Calculated properties

Formula & Space group & Theory & Electron effective mass [mₑ] \\
\hline
orthorhombic ZrLiKO3 & Cmcm & r2SCAN & 0.91 \\
Cs2AgVCl6 & C2/m & r2SCAN+U+rVV10 & 29.00 \\